{"formula": "alpha-quartz silicon(IV) oxide", "case": "Zr–O complex (Zr_{Si}–O_{i}), charge +2, spin 1, about C1 symmetry, nucleus: Si with 4 O at 1.56 to 1.91 Å, 2.76 Å from the atom with the most spin", "xc": "HSE06", "remark": "the isotropic part lacks core polarization", "principal ²⁹Si hyperfine value (smallest in size) [MHz]": -7.71, "principal ²⁹Si hyperfine value (middle in size) [MHz]": -7.87, "principal ²⁹Si hyperfine value (largest in size) [MHz]": -16.1}
{"formula": "3C-carborundum", "case": "interstitial C (C_{i}), 3C polytype, charge +1, spin 1/2, about D2 symmetry, nucleus: Si with 4 C at 1.87 to 1.90 Å, 3.08 Å from the atom with the most spin, mean of 4 alike", "xc": "HSE06", "remark": "the isotropic part lacks core polarization", "principal ²⁹Si hyperfine value (smallest in size) [MHz]": -3.20, "principal ²⁹Si hyperfine value (middle in size) [MHz]": -3.27, "principal ²⁹Si hyperfine value (largest in size) [MHz]": -4.43}
{"formula": "elemental silicon", "case": "Sc interstitial (Sc_{i}), charge +1, spin 1, about C3v symmetry, nucleus: Si with 4 Si at 2.35 to 2.48 Å and 1 Sc at 2.77 Å, 2.77 Å from the atom with the most spin, mean of 3 alike", "xc": "HSE06", "remark": "the ground state is unsure; the isotropic part lacks core polarization", "principal ²⁹Si hyperfine value (smallest in size) [MHz]": 0.71, "principal ²⁹Si hyperfine value (middle in size) [MHz]": 5.24, "principal ²⁹Si hyperfine value (largest in size) [MHz]": 6.21}
{"formula": "β-trisilicon tetranitride", "sg": "No. 176", "case": "substitutional Y impurity at the Si site (Y_{Si}), charge -2, spin 1/2, about Cs symmetry, nucleus: Si with 4 N at 1.62 to 1.76 Å, 3.07 Å from the atom with the most spin, mean of 2 alike", "xc": "HSE06", "remark": "this charge is never the stable one; the isotropic part lacks core polarization", "principal ²⁹Si hyperfine value (smallest in size) [MHz]": -56.5, "principal ²⁹Si hyperfine value (middle in size) [MHz]": -56.6, "principal ²⁹Si hyperfine value (largest in size) [MHz]": -64.3}